Cm<sub>2</sub>GeBr<sub>2</sub> (P-3m1, No. 164) / r2SCAN+rVV10 shifted to the HSE06 gap / zero-frequency electronic refractive index 3.51 / electronic dielectric constant 12.3 / real refractive index (589 nm) 2.47 / static electronic birefringence 1.110 / birefringence (λ = 589 nm) 1.350 / direct absorption edge (α = 1 μm⁻¹) 0.71 eV
K3Sm(PO4)2 (P21/m) / r2SCAN shifted to the HSE06 gap / zero-frequency electronic refractive index 1.64 / electronic dielectric constant 2.70 / real refractive index (589 nm) 1.66 / static electronic birefringence 0.011 / birefringence (λ = 589 nm) 0.012 / Abbe number (ν<sub>d</sub>) 70
NaIrF<sub>6</sub> (C2/m, No. 12) / r2SCAN shifted to the HSE06 gap / zero-frequency electronic refractive index 1.58 / electronic dielectric constant 2.49 / real refractive index (589 nm) 1.54 / static electronic birefringence 0.017 / birefringence (λ = 589 nm) 0.208 / direct absorption edge (α = 1 μm⁻¹) 2.00 eV
BaB<sub>2</sub>O<sub>3</sub>(OH)<sub>2</sub> (P2/c, No. 13) / r2SCAN shifted to the HSE06 gap / zero-frequency electronic refractive index 1.66 / electronic dielectric constant 2.77 / real refractive index (589 nm) 1.68 / static electronic birefringence 0.021 / birefringence (λ = 589 nm) 0.021 / Abbe number (ν<sub>d</sub>) 80
Rb5I4Cl (Immm) / r2SCAN+rVV10 shifted to the HSE06 gap / zero-frequency electronic refractive index 1.68 / electronic dielectric constant 2.81 / real refractive index (589 nm) 1.71 / static electronic birefringence 0.004 / birefringence (λ = 589 nm) 0.005 / Abbe number (ν<sub>d</sub>) 29
ullmannite-type BiIrTe / r2SCAN shifted to the HSE06 gap / zero-frequency electronic refractive index 4.61 / electronic dielectric constant 21.3 / real refractive index (589 nm) 5.69 / direct absorption edge (α = 1 μm⁻¹) 1.24 eV / calculated absorption onset energy minus bandgap 0.26 eV / direct absorption edge (α = 10 μm⁻¹) 1.38 eV
KNaCeSe<sub>3</sub> (P2<sub>1</sub>/m, No. 11) / r2SCAN+rVV10 shifted to the HSE06 gap / zero-frequency electronic refractive index 2.45 / electronic dielectric constant 5.99 / real refractive index (589 nm) 3.22 / static electronic birefringence 0.266 / birefringence (λ = 589 nm) 0.826 / direct absorption edge (α = 1 μm⁻¹) 2.01 eV
C<sub>14</sub>H<sub>12</sub>ClNO<sub>3</sub> (P-1, No. 2) / r2SCAN+rVV10 shifted to the HSE06 gap / zero-frequency electronic refractive index 1.83 / electronic dielectric constant 3.35 / real refractive index (589 nm) 1.90 / static electronic birefringence 0.462 / birefringence (λ = 589 nm) 0.565 / Abbe number (ν<sub>d</sub>) 14
LiSbO3 (Pnna) / r2SCAN shifted to the HSE06 gap / zero-frequency electronic refractive index 1.84 / electronic dielectric constant 3.39 / real refractive index (589 nm) 1.87 / static electronic birefringence 0.078 / birefringence (λ = 589 nm) 0.081 / Abbe number (ν<sub>d</sub>) 43
Rb2NaNpO4 (P2/m) / r2SCAN shifted to the HSE06 gap / zero-frequency electronic refractive index 1.82 / electronic dielectric constant 3.32 / real refractive index (589 nm) 1.87 / static electronic birefringence 0.177 / birefringence (λ = 589 nm) 0.238 / Abbe number (ν<sub>d</sub>) 21
RbPdPSe4 (I4/mcm) / r2SCAN+rVV10 shifted to the HSE06 gap / zero-frequency electronic refractive index 2.27 / electronic dielectric constant 5.14 / real refractive index (589 nm) 2.46 / static electronic birefringence 0.505 / birefringence (λ = 589 nm) 0.699 / direct absorption edge (α = 1 μm⁻¹) 2.83 eV
ordered Mg<sub>2</sub>Ge<sub>0.5</sub>Si<sub>0.5</sub> (P4/mmm, No. 123) / r2SCAN shifted to the HSE06 gap / zero-frequency electronic refractive index 3.61 / electronic dielectric constant 13.1 / real refractive index (589 nm) 4.69 / static electronic birefringence 0.001 / birefringence (λ = 589 nm) 0.008 / direct absorption edge (α = 1 μm⁻¹) 2.25 eV
Na<sub>2</sub>CdSnBr<sub>6</sub> (R3, No. 146) / r2SCAN+rVV10 shifted to the HSE06 gap / zero-frequency electronic refractive index 2.02 / electronic dielectric constant 4.10 / real refractive index (589 nm) 2.13 / static electronic birefringence 0.001 / birefringence (λ = 589 nm) 0.004 / Abbe number (ν<sub>d</sub>) 12
Rb<sub>2</sub>SrNpO<sub>4</sub> (P2/m, No. 10) / r2SCAN shifted to the HSE06 gap / zero-frequency electronic refractive index 1.84 / electronic dielectric constant 3.39 / real refractive index (589 nm) 1.89 / static electronic birefringence 0.106 / birefringence (λ = 589 nm) 0.139 / Abbe number (ν<sub>d</sub>) 22
ordered SrTe<sub>0.8</sub>S<sub>0.2</sub> (I4/mmm, No. 139) / r2SCAN+rVV10 shifted to the HSE06 gap / zero-frequency electronic refractive index 2.29 / electronic dielectric constant 5.24 / real refractive index (589 nm) 2.45 / static electronic birefringence 0.004 / birefringence (λ = 589 nm) 0.010 / direct absorption edge (α = 1 μm⁻¹) 3.08 eV
RbSrAs (P4/nmm) / r2SCAN+rVV10 shifted to the HSE06 gap / zero-frequency electronic refractive index 2.37 / electronic dielectric constant 5.63 / real refractive index (589 nm) 2.88 / static electronic birefringence 0.034 / birefringence (λ = 589 nm) 0.098 / direct absorption edge (α = 1 μm⁻¹) 2.11 eV